DFT results

ordered TiGe0.5Si0.5(012) slab in P21/m, terminated by TiGeSi over Ti by DFT-r2SCAN => scalar surface stress ½ Tr f (positive if tensile) 2.3 N/m
CoCO3 in R-3c, (10-14) surface, ending in O over CoCO by r2SCAN+U => scalar surface stress ½ Tr f (positive if tensile) 1.7 N/m
CrTi3S6(0001) slab in R-3, terminated by a half-occupied layer of Cr over 3 S by DFT-r2SCAN => scalar surface stress ½ Tr f (positive if tensile) -0.5 N/m
Ag2HgSiS4(010) slab in Pmn21, terminated by Ag2S2 over SiS by DFT-r2SCAN => scalar surface stress ½ Tr f (positive if tensile) 0.0 N/m
BaPd4B(100) slab in Pnma, terminated by Pd over PdB by DFT-r2SCAN => scalar surface stress ½ Tr f (positive if tensile) 1.2 N/m
CuCr2O6 in P-1, (01-1) surface, ending in O over Cr by DFT-r2SCAN => scalar surface stress ½ Tr f (positive if tensile) 0.6 N/m
MnCo3Al2(10-10) slab in P-3m1, terminated by MnCo2Al over Co2Al2 by DFT-r2SCAN => scalar surface stress ½ Tr f (positive if tensile) 0.5 N/m
Ti5TaC6(131) slab in C2/m, terminated by Ti5TaC6 over Ti5TaC6 by DFT-r2SCAN => scalar surface stress ½ Tr f (positive if tensile) 3.7 N/m
ZrTi4N in C2/c, (100) surface, ending in half a plane of Zr over Ti by DFT-r2SCAN => scalar surface stress ½ Tr f (positive if tensile) 1.7 N/m
MoNi3 in Pmmn, (010) surface, ending in half a plane of Ni over MoNi by DFT-r2SCAN => scalar surface stress ½ Tr f (positive if tensile) 2.8 N/m
HgCd2S3(110) slab in Cmc21, terminated by HgCdS2 over Cd2S2 by r2SCAN+rVV10 => scalar surface stress ½ Tr f (positive if tensile) 0.2 N/m
In6S7(101) slab in P21/m, terminated by a half-occupied layer of In over S by DFT-r2SCAN => scalar surface stress ½ Tr f (positive if tensile) 0.3 N/m
Ru2P(210) slab in Pnma, terminated by RuP over Ru by DFT-r2SCAN => scalar surface stress ½ Tr f (positive if tensile) 3.9 N/m
La5Bi3(10-10) slab in P63/mcm, terminated by Bi over La by r2SCAN+rVV10 => scalar surface stress ½ Tr f (positive if tensile) 1.2 N/m
Y2S3(001) slab in Pnma, terminated by Y over S by DFT-r2SCAN => scalar surface stress ½ Tr f (positive if tensile) -1.2 N/m
Sr3Al2Bi4(110) slab in C2/c, terminated by Bi over Al by r2SCAN+rVV10 => scalar surface stress ½ Tr f (positive if tensile) 0.7 N/m